Simulation summary

Cu3Au-type Ni3Mn / r²SCAN / mean density of states in a window of roughly ±0.2 eV centred on EF: 0.466 states/eV per atom / spin polarization near the Fermi level: -29.47 % / highest spin moment of any atom: 3.542 μ_B; vs observed: ordered moment 3.18 μB (powder, for Mn, ordered, W = 0.905, neutron diffraction)
WZrTiS6, isolated sheet / PW91 / mean density of states in a window of roughly ±0.2 eV centred on EF: 0.616 states/eV per atom
CuPt-ordered Ga2AsSb in R3m, -1% uniaxial strain along [1-100] / GGA-PBE / mean density of states in a window of roughly ±0.2 eV centred on EF: 0.030 states/eV per atom / strain-induced change in total energy: 0.749 meV/atom / σ_uniaxial (tensile > 0): -0.822 GPa
Hf3Zr2CN4 in #160 / TPSS (remark: doubtful) / mean density of states in a window of roughly ±0.2 eV centred on EF: 0.314 states/eV per atom
TaSnTe4 in #10 / r2SCAN+rVV10 / mean density of states in a window of roughly ±0.2 eV centred on EF: 0.395 states/eV per atom
Mg2GePBr3 in #123, in the Mg2SnPBr3 lattice / LDA (remark: doubtful) / mean density of states in a window of roughly ±0.2 eV centred on EF: 0.127 states/eV per atom
PtFe5 in #164 / GGA-PBE / mean density of states in a window of roughly ±0.2 eV centred on EF: 0.992 states/eV per atom / spin polarization near the Fermi level: -51.45 % / highest spin moment of any atom: 2.791 μ_B
CoFe in #65 / r²SCAN / mean density of states in a window of roughly ±0.2 eV centred on EF: 0.500 states/eV per atom / average Fermi velocity: 5.589 10⁵ m/s / spin polarization near the Fermi level: -49.49 % / highest spin moment of any atom: 2.837 μ_B; vs observed: CoFe (ordered CsCl type, Pm-3m): ordered moment 3.05 μB (for Fe, approximate)
PdNiSi2 in #31 / r²SCAN / mean density of states in a window of roughly ±0.2 eV centred on EF: 0.286 states/eV per atom
ReMoO6 in #123, biaxially strained by +2% in the (001) plane, cell otherwise fixed / LDA / mean density of states in a window of roughly ±0.2 eV centred on EF: 0.159 states/eV per atom / strain-induced change in total energy: 21.01 meV/atom / avg. in-plane stress (+ = tension): 12.33 GPa
TiSi in Cmmm, -1.2% uniaxial strain along [001] / GGA-PBE / mean density of states in a window of roughly ±0.2 eV centred on EF: 0.606 states/eV per atom / average Fermi velocity: 4.407 10⁵ m/s / strain-induced change in total energy: 1.138 meV/atom / σ_uniaxial (tensile > 0): -1.912 GPa
LiPtInPb in #216 / PBE+SOC / mean density of states in a window of roughly ±0.2 eV centred on EF: 0.335 states/eV per atom / average Fermi velocity: 7.555 10⁵ m/s
AgBi2 in R-3m, on the lattice of AgIn2 / revPBE / mean density of states in a window of roughly ±0.2 eV centred on EF: 0.406 states/eV per atom / average Fermi velocity: 12.16 10⁵ m/s
Ti2Ag in #139 / GGA-PBEsol (remark: doubtful: the average over energy may be far from the value at the Fermi level itself, and can even change the other way) / mean density of states in a window of roughly ±0.2 eV centred on EF: 0.767 states/eV per atom
WReO6, isolated sheet / vdW-DF-cx / mean density of states in a window of roughly ±0.2 eV centred on EF: 0.242 states/eV per atom
TaAl3 in I4/mmm, on the lattice of NiAl3 / GGA-PBE / mean density of states in a window of roughly ±0.2 eV centred on EF: 0.148 states/eV per atom / Drude plasma energy ħω_p averaged over directions: 1.789 eV / ωp (basal plane): 1.791 eV / intraband plasma frequency ωp (E ∥ c): 1.784 eV / orientation-averaged ρλ product: 60.02 10⁻¹⁶ Ω m² / ρ0λ within the basal plane: 64.88 10⁻¹⁶ Ω m²
MoSeTe, isolated sheet, under an in-plane biaxial strain of +3% / WC (remark: doubtful) / mean density of states in a window of roughly ±0.2 eV centred on EF: 0.246 states/eV per atom
HgSnNAs in R3m / LAK / mean density of states in a window of roughly ±0.2 eV centred on EF: 0.455 states/eV per atom / average Fermi velocity: 3.940 10⁵ m/s
Li2H2PCl in Amm2 / r2SCAN+D3(BJ) / mean density of states in a window of roughly ±0.2 eV centred on EF: 0.089 states/eV per atom
Ti4C3N in #166, biaxial ε∥ = -2.25%, (0001) plane / WC / mean density of states in a window of roughly ±0.2 eV centred on EF: 0.228 states/eV per atom
In4NSb3 in #156 / SCAN / mean density of states in a window of roughly ±0.2 eV centred on EF: 0.194 states/eV per atom
Ni2CuAl5 in Pm / rSCAN / mean density of states in a window of roughly ±0.2 eV centred on EF: 0.340 states/eV per atom
bcc potassium metal / revPBE / mean density of states in a window of roughly ±0.2 eV centred on EF: 0.718 states/eV per atom / average Fermi velocity: 8.491 10⁵ m/s
1T-titanium(IV) selenide, biaxial ε∥ = +1.6%, (0001) plane / GGA-PBEsol / mean density of states in a window of roughly ±0.2 eV centred on EF: 0.304 states/eV per atom / average Fermi velocity: 3.608 10⁵ m/s
WNb5 in P2/m / AM05 / mean density of states in a window of roughly ±0.2 eV centred on EF: 1.203 states/eV per atom
Ag2Cd in I4/mmm, -0.75% biaxial strain in the (001) plane / r²SCAN / mean density of states in a window of roughly ±0.2 eV centred on EF: 0.273 states/eV per atom
TiVGe2 in Cmmm / GGA-PBEsol / mean density of states in a window of roughly ±0.2 eV centred on EF: 0.692 states/eV per atom / average Fermi velocity: 3.130 10⁵ m/s
θ-TaN in P-6m2, +1.5% biaxial strain in the (0001) plane, other dimensions held / r²SCAN / mean density of states in a window of roughly ±0.2 eV centred on EF: 0.035 states/eV per atom
ReFePtNi in Pmmm / GGA-PBE (remark: not the ground state) / mean density of states in a window of roughly ±0.2 eV centred on EF: 1.256 states/eV per atom / average Fermi velocity: 2.629 10⁵ m/s / spin polarization near the Fermi level: 9.44 % / highest spin moment of any atom: 2.074 μ_B
Ag2HgO2 in #139, in the K2HgO2 lattice / GGA-PBE (remark: doubtful) / mean density of states in a window of roughly ±0.2 eV centred on EF: 0.207 states/eV per atom
W in Im-3m / PBEsol+SOC / mean density of states in a window of roughly ±0.2 eV centred on EF: 0.431 states/eV per atom / average Fermi velocity: 7.969 10⁵ m/s
MoVS4 in #187 / rev-vdW-DF2 / mean density of states in a window of roughly ±0.2 eV centred on EF: 0.335 states/eV per atom / spin polarization near the Fermi level: -34.05 % / highest spin moment of any atom: 0.671 μ_B